Computed values

r2SCAN run on ordered Mg0.5Zn0.5S0.75Te0.25 in Cm, (010) surface plane, 6.0 Å film finished: electron affinity = 3.09 eV